First-principles data

* CsPbBr3 (space group No. 127), -3% [100] uniaxial strain: PBEsol energy relative to the unstrained structure 1.413 meV atom⁻¹, uniaxial stress σ (positive in tension) -0.371 GPa
* ZrTaRu2 (space group No. 123), +2.4% [100] uniaxial strain: LDA (remark: doubtful) energy relative to the unstrained structure 5.228 meV atom⁻¹
* Ta4Co7Ag (space group No. 166), -3% [1-100] uniaxial strain: EAM (force field) energy relative to the unstrained structure 6.895 meV atom⁻¹, uniaxial stress σ (positive in tension) -5.380 GPa
* Sr2CaBr6 (space group No. 12), +0.75% [001] uniaxial strain: r2SCAN+D3(BJ) energy relative to the unstrained structure 0.144 meV atom⁻¹, uniaxial stress σ (positive in tension) 0.236 GPa
* 4H-Ge (space group No. 194), +1.5% [11-20]/[1-100] shear strain: SevenNet-l3i5 (machine-learned potential) energy relative to the unstrained structure 0.443 meV atom⁻¹, shear stress σs 0.398 GPa
* Mn3FePd4 (space group P2/m), +1% biaxial strain in the (001) plane: PET-OMat-S (machine-learned potential) energy relative to the unstrained structure 2.130 meV atom⁻¹, ⟨σ∥⟩ (tension positive) 2.257 GPa
* LuNi3Si2 (space group No. 191), under biaxial strain of +1% in the (0001) plane: PET-OMAD-S (machine-learned potential) energy relative to the unstrained structure 1.956 meV atom⁻¹, ⟨σ∥⟩ (tension positive) 2.302 GPa
* Ga2B2As3Sb (space group P3m1), -1% biaxial strain in the (10-10) plane: PET-MAD-S 1.6 (machine-learned potential) energy relative to the unstrained structure 2.102 meV atom⁻¹, ⟨σ∥⟩ (tension positive) -1.885 GPa